First-principles data

Calculations on PdSbO4 [I4_1md] with r²SCAN yield a modulus of elasticity in shear of 66 GPa and an E-modulus of 178 GPa.